Computed values

GGA-PBE predicts that a 2D sheet of ReMoS2Se2 (ε_biax = +0.8% in plane) has a work function φ of 4.33 eV.